{"formula": "Rb2Mg3SiAs4", "sg": "C222", "xc": "r2SCAN meta-GGA", "ε_s": 11.9}